First-principles data

## CCHCHCHCHC on Ru(10-15)
RPBE//rev-vdW-DF2 results
remark: the same calculation in rev-vdW-DF2 missed its lab check
formation energy referenced to gas-phase CH4 and H2: 6.57 eV